compound, space group, theory, magnetic moment [μB per atom]
Fe6AlSnC2, Fm-3m, HISS, 1.30
Fe₃Co₂Ni₅, "P3m1, no. 156", PBEsol, 1.33